cubic Cu2O in Pn-3m, no. 224, H_i
functional: DD-RSH-CAM
remark: this charge state isn't settled
minimum H–Cu interatomic distance in charge state +1: 1.78 Å
minimum H–Cu interatomic distance in charge state 0: 1.65 Å